First-principles data

compound & space group & method & calculated band gap [eV] \\
\hline
orthorhombic Ag5AsSe4I2 & Amm2, No. 38 & r2SCAN+rVV10 & 0.57 \\
LaFe2Pt3 & P6/mmm & DFT-r2SCAN & 0.00 \\